First-principles data

1. La$_{3}$V$_{2}$N$_{6}$ [I4/mmm]: r2SCAN meta-GGA bulk modulus B 163 GPa
2. CaTi4Sn3O12 [P-1]: DFT (PBEsol) bulk modulus B 56 GPa
3. La$_{2}$MgSi$_{2}$ [P4/mbm]: r2SCAN meta-GGA bulk modulus B 65 GPa
4. TiV$_{2}$Tc$_{3}$ [P-3m1]: r2SCAN meta-GGA bulk modulus B 251 GPa
5. Zr$_{3}$Ge [P4$_{2}$/n]: r2SCAN meta-GGA bulk modulus B 116 GPa
6. AlGeTaO₆ [Pbcn, no. 60]: r2SCAN meta-GGA bulk modulus B 252 GPa
7. La$_{4}$Zn$_{2}$O [I4/mmm]: r2SCAN+rVV10 bulk modulus B 60 GPa
8. TaMnGe [P-62m]: r2SCAN meta-GGA bulk modulus B 161 GPa